With HISS, we obtain for the (010) RbKSe<sub>5</sub> surface (space group Cm, #8) (d<sub>slab</sub> = 8.4 Å) a calculated bandgap energy of 2.04 eV.

With DFT (LDA), we obtain for the (110) AuCuSi surface (space group F-43m, #216) (d<sub>slab</sub> = 4.0 Å) a calculated bandgap energy of 0.00 eV.

With hybrid DFT (HSE06), we obtain for the (11-20) CaAu<sub>2</sub>AgAl<sub>2</sub> surface (space group P-3m1, #164) (d<sub>slab</sub> = 4.4 Å) a calculated bandgap energy of 0.00 eV.

Calculations on a neutral Rh-on-Sn antisite in LuRhSn (space group P31m, #157) (27-atom supercell) with hybrid DFT (HSE06) yield a DOS within ~0.4 eV of E<sub>F</sub> of 0.429 states/eV per atom.

Calculations on the (010) Sr<sub>2</sub>AgAl surface (space group P2<sub>1</sub>/m, #11) (d<sub>slab</sub> = 9.3 Å) with PET-OMat-S (machine-learned potential) yield a surface energy per unit area of 0.52 J/m².

Calculations on a neutral native P interstitial in In<sub>3</sub>N<sub>2</sub>P (space group P1, #1) (24-atom supercell, elemental reference states) with rev-vdW-DF2 (remark: doubtful: it includes the strain energy of another functional's geometry) yield a ΔE<sub>f</sub> of 2.40 eV.

Calculations on the (100) WTi<sub>3</sub>Mo<sub>2</sub>C<sub>6</sub> surface (space group C2/m, #12) (d<sub>slab</sub> = 9.2 Å) with DFT (r2SCAN) yield a ⟨d<sub>NN</sub>⟩ of 2.076 Å, a slab thickness d between the centres of the outermost atoms of 7.705 Å and a minimum nearest-neighbour distance of 2.008 Å.

With DFT (r2SCAN), we obtain for the (101) surface of CaIr2Zn4 (space group I4/mmm) (8.2 Å film) a ⟨d<sub>NN</sub>⟩ of 2.534 Å, a slab thickness d between the centres of the outermost atoms of 6.785 Å and a minimum nearest-neighbour distance of 2.447 Å.

Calculations on La6Ir2CoAu (space group R3) with DFT (r2SCAN) yield a lattice parameter along the a axis of 7.231 Å and a c of 20.05 Å.

Calculations on the (110) surface of Mg3BN3 (space group P4/mmm) (8.7 Å film) with DFT (r2SCAN) yield an electron affinity of 2.92 eV.

With r2SCAN+D3(BJ)+SOC, we obtain for a neutral Zr-on-Ta antisite (site 2 of 2) in ZrTa3C4 (space group I4/mmm) (40-atom cell) a DOS within ~0.4 eV of E<sub>F</sub> of 0.276 states/eV per atom.

With DFT (PBEsol), we obtain for the (110) YSc<sub>2</sub>In<sub>2</sub>N<sub>5</sub> surface (space group I4/mmm, #139) (d<sub>slab</sub> = 9.3 Å) an ionisation energy of 3.80 eV.

With DFT (r2SCAN), we obtain for a neutral Cu vacancy (5-fold site) in Sr2AgCu3P4 (space group P-4m2) (30-atom cell, from the pure elements) a ΔE<sub>f</sub> of 1.06 eV.

With TASK, we obtain for an ultrathin sheet of SnTeS<sub>4</sub> (space group Pmn2<sub>1</sub>, #31) (1 monolayer) (remark: doubtful) an average electron effective mass of 0.48 m0.

Calculations on the (10-10) La<sub>3</sub>IrPd<sub>2</sub>Sn<sub>3</sub> surface (space group P-62m, #189) (d<sub>slab</sub> = 13.1 Å) with r2SCAN+SOC (remark: doubtful: it includes the strain energy of another functional's geometry) yield a surface energy per unit area of 1.09 J/m².

With r2SCAN+rVV10, we obtain for the (101) V<sub>3</sub>Fe<sub>2</sub> surface (space group P4/mmm, #123) (d<sub>slab</sub> = 11.2 Å) (remark: doubtful) a net magnetic moment μ of 0.50 μ_B/atom.